Calculations on WTaS2Se2 (space group P3m1) (on the lattice of WVS2Se2) with PBEsol yield a DOS near E$_{F}$ (about ±0.4 eV) of 0.353 states/eV per atom.

Calculations on trigonal ZnMgO$_{2}$ (space group P3m1) with PBEsol yield a static dielectric constant of 7.6.

Calculations on hexagonal PdNi (space group P-6m2) with EAM (force field) yield a wavenumber of the lowest-lying optical phonon at the Brillouin zone centre (negative if imaginary) of 98.70 1/cm.

Calculations on Cu3Cl2Br (space group Immm) with PET-OMat-S (machine-learned potential) (remark: without LO-TO splitting) yield an ω$_{max}$(Γ) of 173 1/cm.